Simulation summary

Within PBE+D3(BJ), WMoS$_{2}$Se$_{2}$ (space group Cm, No. 8) is found to have an average interlayer distance d of 6.214 Å.
Within r²SCAN+D3(BJ), In$_{4}$Se$_{3}$S (space group Pm, No. 6) is found to have an average interlayer distance d of 8.376 Å.
HfZrSe$_{3}$Te (space group Pm, No. 6) was studied in PBE+D3(BJ), where its average interlayer distance d equals 6.261 Å.
Within PBE+D3(BJ), a two-dimensional structure of beryllium chloride (space group P$\bar{3}$m1, No. 164) (4L) (remark: doubtful) is found to have an average interlayer distance d of 5.751 Å.
TiPtSe$_{3}$Te (space group Cm, No. 8) was studied in PBE+D3(BJ), where its average interlayer distance d equals 5.967 Å.
WMoSe4 (space group C2/m) was studied in PBE+D3(BJ), where its average interlayer distance d equals 6.378 Å.
Within PBE+D3(BJ), TaSn$_{2}$S$_{3}$Se$_{3}$ (space group Cm, No. 8) is found to have an average interlayer distance d of 5.841 Å.
BiInSe$_{3}$ (bismuth indium selenide) (space group C2/m, No. 12) was studied in PBE+D3(BJ), where its average interlayer distance d equals 9.334 Å.
Within PBE+D3(BJ), VSn$_{2}$S$_{6}$ (vanadium tin sulfide) (space group C2/m, No. 12) is found to have an average interlayer distance d of 5.582 Å.
CdSnCl$_{4}$ (cadmium tin chloride) (space group C2/m, No. 12) was studied in rev-vdW-DF2, where its average interlayer distance d equals 5.694 Å.
Within rVV10, TaSnTe$_{4}$ (tantalum tin telluride) (space group P2/m, No. 10) is found to have an average interlayer distance d of 6.463 Å.
Mo$_{2}$S$_{3}$Se (space group P2$_{1}$/m, No. 11) was studied in PBE+D3(BJ), where its average interlayer distance d equals 6.141 Å.
Within PBE+D3(BJ), Sn$_{5}$S$_{3}$Se$_{7}$ (space group Cm, No. 8) is found to have an average interlayer distance d of 5.971 Å.
NbWS$_{2}$Te$_{2}$ (space group Cm, No. 8) was studied in r²SCAN+D3(BJ), where its average interlayer distance d equals 6.417 Å.
NbSnSeS$_{3}$ (space group Pm, No. 6) was studied in PBE+D3(BJ), where its average interlayer distance d equals 5.681 Å.
NbWS$_{2}$Se$_{2}$ (space group Cm, No. 8) was studied in PBE+D3(BJ), where its average interlayer distance d equals 6.059 Å.
Within PBE+D3(BJ), Ta$_{4}$MoS$_{10}$ (tantalum molybdenum sulfide) (space group Cm, No. 8) is found to have an average interlayer distance d of 5.942 Å.
Sb$_{6}$STe$_{8}$ (space group C2/m, No. 12) was studied in PBE+D3(BJ), where its average interlayer distance d equals 9.888 Å.
Within r²SCAN+D3(BJ), HfTiS$_{4}$ (hafnium titanium sulfide) (space group C2/c, No. 15) is found to have an average interlayer distance d of 5.776 Å.
Within r²SCAN+D3(BJ), SnGeSSe$_{3}$ (space group Pm, No. 6) is found to have an average interlayer distance d of 6.089 Å.
Within rVV10, Bi$_{4}$S$_{3}$Se$_{3}$ (space group Pm, No. 6) is found to have an average interlayer distance d of 11.71 Å.
W$_{2}$MoS$_{6}$ (tungsten molybdenum sulfide) (space group Cm, No. 8) was studied in PBE+D3(BJ), where its average interlayer distance d equals 6.019 Å.
SbNbSe$_{4}$ (space group P2/m, No. 10) was studied in PBE+D3(BJ), where its average interlayer distance d equals 5.810 Å.
Within PBE+D3(BJ), WSSe (space group Cm, No. 8) is found to have an average interlayer distance d of 6.244 Å.
Ti$_{2}$Sn$_{3}$S$_{10}$ (titanium tin sulfide) (space group C2/m, No. 12) was studied in PBE+D3(BJ), where its average interlayer distance d equals 5.699 Å.
Within PBE+D3(BJ), In3GaSe4 (space group P21/m) is found to have an average interlayer distance d of 8.285 Å.
Hf$_{4}$TiSe$_{10}$ (hafnium titanium selenide) (space group C2/m, No. 12) was studied in r²SCAN+D3(BJ), where its average interlayer distance d equals 6.168 Å.
Within PBE+D3(BJ), ScSb$_{3}$Se$_{2}$Te$_{4}$ (space group Pm, No. 6) is found to have an average interlayer distance d of 9.779 Å.
Within r²SCAN+D3(BJ), In$_{3}$Ga$_{3}$Se$_{5}$Te (space group Cm, No. 8) is found to have an average interlayer distance d of 8.350 Å.
ZrTaSnS$_{6}$ (zirconium tantalum tin sulfide) (space group Cm, No. 8) was studied in PBE+D3(BJ), where its average interlayer distance d equals 5.698 Å.
HfSnSe$_{4}$ (hafnium tin selenide) (space group P2/m, No. 10) was studied in r²SCAN+D3(BJ), where its average interlayer distance d equals 6.193 Å.
MoSSe (space group Cm, No. 8) was studied in PBE+D3(BJ), where its average interlayer distance d equals 6.178 Å.